Ru in place of one Ni atom 4.3 Å below the Al-terminated NiAl(100) surface by RPBE on rescaled rev-vdW-DF2 geometries (remark: the same calculation in rev-vdW-DF2 missed its lab check on pure metals; the clean slab may be magnetic) → incorporation energy of Ru in place of Ni with respect to crystalline Ru and ferromagnetic crystalline Ni -0.04 eV